DFT results

Crystal & Case & Functional & Remark & Shift of the onset of the O K-edge absorption (relative to the same atom without the defect) [eV] & Shift of the centroid of the O K-edge absorption (relative to the same atom without the defect) [eV] \\
\hline
amorphous form of InGaZnO$_{4}$ & O atom (neighbours Ga at 1.88 Å (which has 4 O), Zn at 2.02 Å (3 O), Zn at 2.06 Å (5 O), In at 2.34 Å (3 O); 2.62 Å from the defect) at an O vacancy (charge 0; the missing O was bonded to 1 In, 1 Ga and 1 Zn; nearest metals In at 1.6 Å, Ga at 1.6 Å, Zn at 2.7 Å, Zn at 3.1 Å and Ga at 3.4 Å) & r²SCAN with a full core hole & such values missed their lab check; a learned potential made the glass & 0.31 & -0.26 \\